[SOGGA] WSi3O8 [No. 71] (remark: doubtful: the cell and its end members may not have kept one structure): energy of mixing from SiO2 and WO2 in the P42/mnm structure = 200.7 meV/atom